According to DFT (PBEsol), Lu₂BC₂ [I4/mmm] has a shear modulus of 67 GPa and a Young's modulus of 172 GPa.
According to r2SCAN, of the electrons alone, at long wavelengths, AlIn₂AsSe₃ [P222₁] has a birefringence of 0.092 and a refractive index of 2.775.
According to DFT (r2SCAN), Cs₆Al₄O₁₀ [Imm2] has a net magnetic moment of 0.00 μB per atom.
At the DFT (r2SCAN) level, the (010) surface of Rb3ReO5 [P-1] shows an ionization potential of 4.44 eV.
According to r2SCAN+D4, Lu₂GeI₂ [R3̄m] (temperature: 300) has a lattice thermal conductivity in its best direction at 300 K by the Boltzmann equation in r2SCAN of 6.98 W/(m K), a mean lattice thermal conductivity with one isotope of each element at 300 K by the Boltzmann equation in r2SCAN of 4.89 W/(m K), a share of the heat-carrying phonons' scattering that is by four-phonon collisions at 300 K by the Boltzmann equation in r2SCAN of 8.8 %, a free path beyond which half of the heat is carried at 300 K by the Boltzmann equation in r2SCAN of 33.5 nm, a lattice thermal conductivity along a at 300 K by the Boltzmann equation in r2SCAN of 6.98 W/(m K) and a lattice thermal conductivity along b at 300 K by the Boltzmann equation in r2SCAN of 6.98 W/(m K).
At the r2SCAN+rVV10 level, Bi5Se8 [F-43m] shows a formation energy of -0.30 eV per atom.
According to DFT (r2SCAN), WTi (111) [Cmmm] has a surface energy of 2.58 J/m².
According to r2SCAN+U, HfMoO4 [C2/m] has a shear modulus of 101 GPa and a Young's modulus of 264 GPa.
According to DFT (r2SCAN), TiPt₂O₆ [Pbcn] has a shear modulus of 100 GPa and a Young's modulus of 264 GPa.
At the r2SCAN+rVV10 with independent particles and HSE06's gap level, InAlTe2 [R3m] shows a spread of the onset of absorption between polarisations of 0.71 eV, an electronic permittivity by independent particles of 8.22, a limiting solar efficiency of a film 500 nm thick of 13.7 % and an absorption coefficient at 589 nm of 0.83 per μm.
According to DFT (r2SCAN), ThSi₃O₈ [C2/m] has a net magnetic moment of 0.00 μB per atom.
At the DFT (r2SCAN) level, GaInSeS [P6₃mc] shows a computed Kane energy of the transition across the least direct gap of 3.03 eV.
According to r2SCAN+rVV10, HgTe₃ [Im3̄m] has a formation energy of -0.04 eV per atom.
According to HSE06, with r2SCAN's spin-orbit correction, PdPtP4 [P21/c] (wavelength: 630, thickness: 600, diameter: 10, bias: 0.5, gap: HSE06, bands: semilocal) has a computed band gap in the photodiode of 0.69 eV.
At the DFT (r2SCAN) level, CaCu4P2 [Cmmm] shows a spin polarisation of the current, negative for the minority spin of 0.00 %, a lowest plasma frequency of any direction of 4.26 eV, a highest plasma frequency of any direction of 4.84 eV, a resistivity times mean free path of 15.7 10⁻¹⁶ Ω m², a resistivity times mean free path, along the best axis of 14.6 10⁻¹⁶ Ω m² and a resistivity times mean free path, along the worst axis of 17.6 10⁻¹⁶ Ω m².
According to DFT (r2SCAN), Zr₇Al₂ZnN₁₁ [P31m] has a net magnetic moment of 0.00 μB per atom.